First-principles data

Q: What does PBEsol on HSE06 geometries give for a defect pair of a substitutional P impurity at the Ge site and a substitutional Y impurity at the Ge site in α-quartz germania (+1 charge state, S = 1/2, symmetry close to C1) (remark: a lower, rearranged state exists)?
A: The total spin population on the Ge atoms is -0.01 electrons, the total spin population on the O atoms is 1.02 electrons, the total spin population on the P atoms is 0.00 electrons and the total spin population on the Y atoms is -0.01 electrons.

Q: What does DFT-r2SCAN give for a Zn atom (bonded to 4 O; 3.58 Å from the defect) at an O vacancy (charge +2; the missing O was bonded to 2 In and 2 Zn; nearest metals Zn at 2.1 Å, Zn at 2.5 Å, In at 2.5 Å, Zn at 2.9 Å and In at 2.9 Å) in indium zinc oxide (amorphous, 1 In per 3 Zn) (remark: such values missed their lab check; a learned potential made the glass; includes a lasting rearrangement of the glass)?
A: The C_Q (e²qQ/h) of ⁶⁷Zn is 10.3 MHz and the asymmetry parameter η of the electric field gradient tensor is 0.78.

Task: estimate the PBEsol on HSE06 geometries result for a defect pair of a substitutional Hf impurity at the Si site and Li in an interstitial position in alpha-quartz silica (charge 0, spin 1/2, about C2 symmetry, nucleus: Li with 4 O at 1.82 to 1.98 Å and 1 Si at 2.57 Å, part of the defect, 2.9 Å from the atom with the most spin) (remark: this charge is never the stable one).
Answer: contact hyperfine coupling to the lithium-7 nucleus 12.4 MHz, lithium-7 axial hyperfine parameter (A∥ − a_iso)/2 0.55 MHz, ⁷Li quadrupole coupling constant (QCC) -0.14 MHz and net spin within the atom's Voronoi cell 0.010 electrons

Q: What does PBEsol on rescaled r2SCAN geometries give for an isolated 1.88 nm thick (101) slab of Al3 Os2 (I4/mmm) (31-layer slab, Al-terminated on both sides, outermost Al–Al interlayer spacing 0.59 Å before relaxation) (remark: functionals differ widely on its moments)?
A: The electronic density of states at the Fermi energy, N(EF) is 0.479 states/(eV atom).

Task: estimate the optB86b-vdW on r2SCAN geometries result for Ru diffusion by exchange with a vacancy in purple plague (Fm-3m) (at an Al lattice site with a paired Al vacancy, rich limits bounded by the pure elements or by spontaneously forming vacancies, no competing compounds included) (remark: the same calculation in r2SCAN missed its lab check; an upper bound; diffusion in real samples may be far faster).
Answer: diffusion activation energy at the equilibrium vacancy concentration under Au-rich conditions 1.76 eV and diffusion activation energy at the equilibrium vacancy concentration under Al-rich conditions 2.42 eV

Task: estimate the r2SCAN on HSE06 geometries result for a defect pair of a substitutional Sn impurity at the Hf site and a substitutional Y impurity at the Hf site in monoclinic hafnia (charge 0, spin 1/2, about C1 symmetry, nucleus: O with 3 Hf at 2.05 to 2.13 Å, 2.74 Å from the atom with the most spin).
Answer: net spin within the atom's Voronoi cell 0.031 electrons

Q: What does LAK on r2SCAN geometries give for an O atom (bonded to 1 In and 2 Ga; 2.96 Å from the defect) at interstitial H (charge -1; as H on metal; nearest metals In at 1.9 Å, Ga at 1.9 Å, Zn at 2.0 Å, Ga at 3.1 Å and Ga at 3.3 Å) in amorphous In-Ga-Zn-O (In:Ga:Zn = 1:3:2) (remark: such values missed their lab check; a learned potential made the glass; usually not the lowest form at this charge)?
A: The electric quadrupole coupling constant C_Q of the O-17 nucleus is -2.19 MHz.

Q: What does RPBE//rev-vdW-DF2 give for the reaction N(CH3)2* → CH3NCH2* + H* on Al-terminated Al3Ta(110) precovered with 17.2 Al per nm² (1.4 nm² cell) (remark: the surface itself rearranges; the barrier may be too high, as the path starts above the reactants' lowest state; the saddle has no imaginary mode on a rigid slab)?
A: The activation energy of the reverse reaction from the separately adsorbed products is 0.64 eV.

Task: estimate the HSE06 on r2SCAN geometries result for an In atom (with a share of the trapped electrons; neighbours O at 2.08, 2.28, 2.34 and 2.40 Å; nearest metal Ga at 2.79 Å; 4.92 Å from the defect) at interstitial H (charge -1; as a hydroxyl; nearest metals Ga at 2.3 Å, Ga at 2.6 Å, Zn at 2.6 Å, Ga at 2.7 Å and In at 2.9 Å) in amorphous In-Ga-Zn-O (In:Ga:Zn = 3:2:1) (remark: such values missed their lab check, which had only other elements; a learned potential made the glass; it may ionize in a larger cell; metals trap two of the electrons, and in HSE06 such forms are almost never as stable as charge +1).
Answer: ¹¹⁵In quadrupole coupling C_Q (eQV_zz/h) -325 MHz and asymmetry parameter η of the electric field gradient tensor 0.61

Task: estimate the harmonic transition-state theory on r2SCAN+rVV10//rev-vdW-DF2 result for the reaction AlH(acac)* → Al(acac)* + H* on Al-terminated NiAl(100) (acac: acetylacetonate) (remark: the same calculation in rev-vdW-DF2 missed its lab check on barriers).
Answer: log10 of the rate constant of the forward reaction in s⁻¹ at 200 °C 6.6, log10 of the rate constant of the forward reaction in s⁻¹ at 300 °C 7.9, log10 of the rate constant of the forward reaction in s⁻¹ at 400 °C 8.7 and log10 of the reverse rate constant in s⁻¹ at 300 °C, per site at unit coverages 9.9

Q: What does r2SCAN on HSE06 geometries give for a substitutional Mo impurity at the Ti site in rutile titanium dioxide (P42/mnm) (charge +1, spin 1/2, about Cs symmetry, nucleus: O with 3 Ti at 1.95 Å, 5.44 Å from the atom with the most spin, mean of 2 alike) (remark: its structure isn't quite that of the measured centre; in a test radical the isotropic part was over 25% off the all-electron value)?
A: The isotropic hyperfine parameter a for ¹⁷O is -2.19 MHz and the uniaxial hyperfine constant b of the oxygen-17 nucleus (A∥ = a + 2b) is -0.07 MHz.

Task: estimate the r2SCAN ΔSCF on r2SCAN+rVV10 geometries result for an N atom (in C2H6N; bonded to 2 C, and to Si of the surface) of reacted HfCp(NMe2)3 (split into C9H17HfN2 (on Ge) and C2H6N (on Si)) on bare Si0.5Ge0.5(100), with buckled dimers (p(2×2)) (coverage 0.82 per nm²) (remark: not checked against measurements; one random arrangement of the alloy; other products may be lower).
Answer: N 1s CLS referenced to N bonded to 2 C and Hf in free CpHf(NMe2)3, average of 3 like atoms 0.18 eV, ΔEIS(N 1s) relative to N bonded to 2 C and Hf in gaseous HfCp(NMe2)3, averaged over 3 such atoms 1.64 eV and final-state (screening) part of the N 1s shift relative to N bonded to 2 C and Hf in gaseous HfCp(NMe2)3, a mean over 3 such atoms -1.46 eV

Task: estimate the harmonic transition-state theory on optB88-vdW//rev-vdW-DF2 result for the N2H4* → 2 NH2* step on the Mo(110) surface at an EtCp precoverage of 2.3 per nm² (simulation cell of 1.75 nm² in the surface plane) (remark: the same calculation in rev-vdW-DF2 missed its lab check on clean surfaces' barriers).
Answer: log10 of the rate constant of the forward reaction in s⁻¹ at 200 °C 11.3, log10 of the rate constant of the forward reaction in s⁻¹ at 300 °C 11.6, log10 of the rate constant of the forward reaction in s⁻¹ at 400 °C 11.9 and log10 of the reverse rate constant in s⁻¹ at 300 °C, per site at unit coverages -14.4

Q: What does rev-vdW-DF2 give for Rh(C2H4)2(acac) adsorbed on Rh(211) precovered with 7.3 CO per nm² (1.78 nm² cell, acac: acetylacetonate)?
A: The nearest surface Rh distance from adsorbate C is 2.17 Å, the nearest surface Rh distance from adsorbate O is 2.10 Å, the longest intra-adsorbate Rh-C bond length is 2.13 Å, the maximum C–C bond distance in the adsorbate is 1.50 Å, the longest intra-adsorbate Rh-O bond length is 2.13 Å and the longest intra-adsorbate C-O bond length is 1.35 Å.

Q: What does ωB97M-V/C-PCM//B3LYP-D4 give for the aqueous cleavage of the Ge-Ge bond of Ge(OGeH3)(GeH3)2-GeH3 (a cluster model of germanium under its native oxide) by F⁻ (3 further explicit waters, etchant at 1 mol/L, direct path with no adduct) (remark: this method missed its lab check; no saddle was found, so a constrained structure stands in for it)?
A: The Gibbs free energy of the first transition state (Ge-F bond formation and Ge-Ge bond cleavage) relative to the separated reactants at 25 °C is 119.3 kJ/mol.

Q: What does DFT-r2SCAN give for an O atom (bonded to 4 Zn; 2.85 Å from the defect) at an O vacancy with one H 2.5 Å away (charge -1; as H on metal; the missing O was bonded to 1 In and 3 Zn; the metals nearest to the vacant site are In at 1.6 Å, Zn at 1.8 Å, Zn at 1.8 Å, Zn at 2.1 Å and In at 3.4 Å) in indium zinc oxide (amorphous, 1 In per 2 Zn) (remark: such values missed their lab check; a learned potential made the glass; it may ionize in a larger cell; metals trap two of the electrons, and in HSE06 such forms are almost never as stable as charge +1; the sign means little, as η is near 1)?
A: The electric quadrupole coupling constant C_Q of the O-17 nucleus is 1.18 MHz and the asymmetry parameter η of the electric field gradient tensor is 0.94.

Task: estimate the LAK on r2SCAN geometries result for an O atom (bonded to 3 Ga at 1.84 to 2.00 Å) in indium gallium oxide (amorphous, 1 In per 2 Ga) (quenched sample no. 5, free of defects) (remark: such values missed their lab check; a learned potential made the glass).
Answer: electric quadrupole coupling constant C_Q of the O-17 nucleus 4.78 MHz

Q: What does r2SCAN on HSE06 geometries give for a defect pair of a substitutional N impurity at the O site and a missing Al atom in theta-aluminum oxide (charge 0, spin 1, on the Al site with 4 O at a mean 1.77 Å and the O site with 3 Al at a mean 1.83 Å, about Cs symmetry, nucleus: Al with 6 O at 1.84 to 2.02 Å, 2.64 Å from the atom with the most spin, mean of 2 alike)?
A: The ²⁷Al quadrupolar coupling constant is 3.50 MHz and the net spin within the atom's Voronoi cell is 0.014 electrons.

Q: What does r2SCAN+rVV10//rev-vdW-DF2 give for the reaction H2* → 2 H* on Al-terminated γ-TiAl(110) precovered with 4.4 N(CH3)2 per nm² (simulation cell of 1.37 nm² in the surface plane) (remark: not checked against measurements; the slab's lower magnetic state isn't used)?
A: The reaction energy at infinite separation of the adsorbed species is -1.72 eV.

Task: estimate the r2SCAN+rVV10//rev-vdW-DF2 result for AlCl3 on PF3-covered, Al-terminated RuAl(100) (PF3 coverage 1.9 nm⁻²) (simulation cell of 1.07 nm² in the surface plane) (remark: the same calculation in rev-vdW-DF2 missed its lab check on clean surfaces).
Answer: E_ads (negative if bound) -2.65 eV and weakening of adsorption relative to the clean surface (positive if weaker) 0.00 eV

Q: What does optB88-vdW//rev-vdW-DF2 give for the reaction Ru(Me-amd)2(CO)2* → Ru(CH3NC(CH3)NCH2)(Me-amd)(CO)2* + H* on Ru(0001) precovered with 7.5 O per nm² (1.59 nm² cell, Me-amd: N,N'-dimethylacetamidinate) (remark: the same calculation in rev-vdW-DF2 missed its lab check on clean surfaces' barriers; the clean surface was searched harder than the layer)?
A: The change in transition-state energy from the clean surface, with both energies relative to the gas is 1.21 eV.

Task: estimate the r2SCAN ΔSCF on r2SCAN+rVV10 geometries result for an N atom (bonded to 2 C and Sn; one of 3 alike) of intact adsorbed Sn(NMe2)4 on Si(100)-(2×1):F with F–Si–Si–F dimers (θ = 0.85 nm⁻²) (remark: not checked against measurements; at best metastable, as a reacted form is lower).
Answer: N 1s BE shift vs. N bonded to 2 C and Sn in Sn(NMe2)4(g) 1.06 eV, initial-state N 1s CLS (ref.: N bonded to 2 C and Sn in gas-phase Sn(NMe2)4) 2.16 eV and relaxation contribution to the N 1s BE shift relative to N bonded to 2 C and Sn in the free Sn(NMe2)4 molecule -1.10 eV

Q: What does RPBE on r2SCAN+rVV10 geometries give for a short-circuited Mo(110)/ZrO2(001)/Mo(110) capacitor with a polar Pca2_1 film (8 cation planes thick, bcc Mo strained to fit the film, abrupt single-domain model, polarization counted from cubic fluorite, with 1/2 O removed and 1/2 N added for each outermost cation at its top interface) (remark: not checked against measurements)?
A: The ΔΦBn (mean of top and bottom interfaces, up minus down polarization) is -0.31 eV and the Eup − E_down per unit area is 0.03 J/m2.

Task: estimate the DD-PBE0 on HSE06 geometries result for a defect pair of a C-on-Si antisite and a substitutional O impurity at the C site in β-silicon carbide (3C polytype, charge +1, spin 1/2, about C3v symmetry, nucleus: Si with 4 C at 1.87 to 1.94 Å, 3.05 Å from the atom with the most spin, mean of 6 alike).
Answer: net spin within the atom's Voronoi cell 0.019 electrons